Calculated properties

YTa3N6 (Ia-3); r2SCAN meta-GGA; E_form -1.39 eV per atom
Al7Hf (No. 225); r2SCAN meta-GGA; E_form -0.15 eV per atom